Computed values

1. InTe [Fm-3m]: PBE0 νTO(Γ) 79.5 cm-1
2. NiWO4 [P2/c]: r2SCAN+D4 (remark: the highest polar mode's) νTO(Γ) 852 cm-1
3. 1T-ZrSe2 [P-3m1]: r2SCAN+rVV10 (remark: the highest polar mode's) νTO(Γ) 251 cm-1
4. chalcostibite CuSbS2: r2SCAN+rVV10 (remark: the highest polar mode's) νTO(Γ) 347 cm-1